4H-SiC, complex of a titanium dopant on a silicon site and a carbon interstitial (Ti_Si–C_i), 4H polytype, charge state +2, point group Cs by HSE06 at r2SCAN's lattice → length of the defect's C-C bond 1.266 Å
baddeleyite-type HfO2, complex of a carbon dopant on an oxygen site and a carbon dopant on an oxygen site (C_O–C_O), net charge +2, oxygen site of coordination number 3, defect symmetry C1 by r2SCAN meta-GGA → length of the defect's C-C bond 1.247 Å, net μ_spin 0 Bohr magnetons